Simulation summary

Co6FeMn (I4/mmm)
functional: GGA-PBEsol
remark: doubtful
D_calc: 9.254 g/cm3
average nearest-neighbor distance ⟨dNN⟩: 2.439 Å

GaRu8 (I4/mmm)
functional: r²SCAN
D_calc: 11.85 g/cm3
average nearest-neighbor distance ⟨dNN⟩: 2.598 Å
cell length a: 8.065 Å
length of lattice vector c: 3.786 Å
mean distance d_avg of the 12 nearest atoms from the Ru site: 2.679 Å

PdTe (Fm-3m), +1.5% (001) biaxial strain
functional: r²SCAN
D_calc: 8.790 g/cm3
average nearest-neighbor distance ⟨dNN⟩: 2.766 Å
shortest Pd–X distance (X in the first shell): 2.766 Å
first-shell Pd bond distance (max.): 2.827 Å
strain component in the direction normal to (001): -0.703 %
observed: unstrained PdTe (kotulskite, nickeline type, P63/mmc): density 9.18 g/cm³

PtSr2O4 (Cmmm)
functional: GGA-PBEsol
D_calc: 6.193 g/cm3
average nearest-neighbor distance ⟨dNN⟩: 2.187 Å
cell length a: 7.314 Å
unit cell dimension b: 9.587 Å
length of lattice vector c: 3.321 Å
mean distance d_avg of the 6 nearest atoms from the Sr site: 2.483 Å

Hf3AlP (Cmcm)
functional: r²SCAN
D_calc: 9.997 g/cm3
average nearest-neighbor distance ⟨dNN⟩: 2.556 Å
cell length a: 3.560 Å
unit cell dimension b: 11.65 Å
length of lattice vector c: 9.506 Å
mean distance d_avg of the 6 nearest atoms from the P site: 2.488 Å

K2LiRhF6 (Fm-3m)
functional: HSE
D_calc: 3.798 g/cm3
average nearest-neighbor distance ⟨dNN⟩: 2.163 Å
cell length a: 8.084 Å
mean distance d_avg of the 12 nearest atoms from the K site: 2.858 Å

ordered Al0.5In0.5P0.5Sb0.5 (Pm)
functional: r²SCAN
D_calc: 4.501 g/cm3
average nearest-neighbor distance ⟨dNN⟩: 2.506 Å
cell length a: 6.961 Å
unit cell dimension b: 4.232 Å
length of lattice vector c: 7.378 Å
conventional-cell β: 90.86 degrees

WTiS2Se2 (P-3m1)
functional: r2SCAN+D3(BJ)
D_calc: 6.334 g/cm3
average nearest-neighbor distance ⟨dNN⟩: 2.456 Å
cell length a: 3.308 Å
length of lattice vector c: 25.11 Å
mean distance d_avg of the 6 nearest atoms from the Ti site: 2.473 Å

Cu2In2Sr3O5Se2 (I4/mmm)
functional: r²SCAN
D_calc: 6.069 g/cm3
average nearest-neighbor distance ⟨dNN⟩: 2.341 Å
cell length a: 4.168 Å
length of lattice vector c: 27.02 Å
mean distance d_avg of the 5 nearest atoms from the In site: 2.096 Å

FeLaSe3 (Pnma), AFM, alternating (001) planes
functional: r²SCAN
D_calc: 6.018 g/cm3
average nearest-neighbor distance ⟨dNN⟩: 2.637 Å

AuPt (Cmmm)
functional: GGA-PBEsol
D_calc: 20.24 g/cm3
average nearest-neighbor distance ⟨dNN⟩: 2.775 Å
cell length a: 2.781 Å
unit cell dimension b: 4.804 Å
length of lattice vector c: 4.815 Å
mean distance d_avg of the 12 nearest atoms from the Au site: 2.882 Å

BAlAs2 (P3m1)
functional: HSE
D_calc: 4.316 g/cm3
average nearest-neighbor distance ⟨dNN⟩: 2.209 Å
cell length a: 3.663 Å
length of lattice vector c: 18.64 Å
mean distance d_avg of the 4 nearest atoms from the B site: 2.185 Å